DFT results

[TPSS] Au (space group Fm-3m): incompressibility = 177 GPa [experiment: bulk modulus 173 GPa (fcc)]
[SevenNet-l3i5 (machine-learned potential)] simple cubic antimony: incompressibility = 53 GPa [experiment: Sb (R-3m): bulk modulus 42 GPa (298 K)]
[PBE] aluminum indium gallium oxide AlIn2GaO6 (space group R3): incompressibility = 178 GPa
[PET-OMAD-S (machine-learned potential)] zirconium tantalum carbide ZrTa5C6 (space group P-3m1): incompressibility = 290 GPa